DFT results

At the r²SCAN level, a neutral Nb vacancy in NbWTi2C4 (R-3m) (32-atom cell) shows a mean radial displacement of the defect's first coordination shell (positive outward) of 0.050 Å and a maximum displacement of a host atom from its unrelaxed position of 0.062 Å.
At the OFR2 level, monoclinic ordered InBiS0.5Se0.5Te2 (Cm) shows a calculated Eg of 0.32 eV.
According to MS1, tetragonal SrScSn(100) (P4/nmm) (4.8 Å film) (remark: doubtful: it includes the strain energy of another functional's geometry) has a surface energy γ of 0.79 J/m2.
At the SOGGA level, Sb substituting for Ge (next to 4 Si) in SiGe (P-4m2) (1 in 32) (remark: doubtful: it includes the strain energy of another functional's geometry) shows an energy of substitution of 0.79 eV.
According to PBEsol+DMFT, neutral Rh on the vanadium site (Rh_V) (site 2 of 4) in cubic V15Rh (Pm-3m) (32-atom cell) has a largest local d moment surviving at long times in the paramagnet of 0.387 Bohr magnetons and a largest instantaneous d-shell moment m_inst of 1.919 Bohr magnetons.
According to PBEsol, orthorhombic HfPt2Cu(100) (Pmmn) (9.1 Å film) has a N(E) within ~0.2 eV of EF of 0.370 states/eV per atom.
At the HSE06 level, V substituting for Nb in NbPdSi (Pnma) (25% V) shows a N(E) within ~0.4 eV of EF of 0.424 states/eV per atom.
According to HSE06, orthorhombic Zr3Fe(100) (Cmcm) (8.1 Å film) has a magnetic moment per atom of 0.21 μB/atom.
At the r²SCAN level, Ag substituting for Si (Ag_Si) in tetragonal Ba3SiO5 (I4/mcm) (1 in 4) shows a cell length a of 7.284 Å, a c-axis lattice parameter of 11.66 Å, a ⟨dNN⟩ (dopant site, 4-fold coordination) of 1.995 Å and a change in average atomic volume of 2.969 %.
According to SevenNet-l3i5 (machine-learned potential), CoNiCu4 (R-3m) has a lowest Γ-point phonon frequency excluding acoustic modes (imaginary reported as negative) of -26.08 cm^-1.
At the HISS level, tetragonal Co8Au(001) (I4/mmm) (3.5 Å film) (remark: doubtful: it includes the strain energy of another functional's geometry) shows a surface energy γ of 1.34 J/m2.
According to r²SCAN+D3(BJ), neutral S on the W site (S_W) in trigonal WSnS4 (P-3m1) (48-atom cell, from the pure elements) has a formation energy E_f of 5.70 eV.
At the GAM level, neutral Si on the Al site (Si_Al) in a sheet of AlPSiS (48-atom cell) (remark: doubtful) shows a WF of 4.01 eV.
According to r²SCAN+D3(BJ)-ATM, a neutral Se vacancy (V_Se) (site 1 of 4) in a sheet of ordered In0.875Ga0.125Se (32-atom cell, from the pure elements) (remark: doubtful: it includes the strain energy of another functional's geometry) has a formation energy E_f of 2.94 eV.
At the PBEsol level, NbCu2 (P6/mmm) (remark: without LO-TO splitting) shows a highest-frequency Γ mode without LO–TO splitting of 253 cm^-1.
At the r²SCAN level, monoclinic CsNaCdO2 (C2/c) shows an orientationally averaged effective hole mass (harmonic average) of 1.594 m_0.